DFT results

Task: estimate the DFT (r2SCAN) result for substitutional Zn on the In site in wurtzite InN (in the q = -1 charge state).
Answer: displacement of Zn from the lattice site 0.01 Å

Task: estimate the DFT (r2SCAN) result for Zn on C's site in 3C-SiC (F-43m) (charge +1, 3 unpaired electrons).
Answer: displacement of Zn from the lattice site 0.00 Å